Calculated properties

Formula & Symmetry & Method & Remark & Mixing energy relative to In and Sn in the I4/mmm structure [meV per atom] \\
\hline
InSn3 & I4/mmm, tetragonal & r2SCAN meta-GGA & doubtful & 0.457 \\
InSn & P4/mmm, tetragonal & PBE+D3(BJ) & doubtful: the cell and its end members may not have kept one structure & -0.011 \\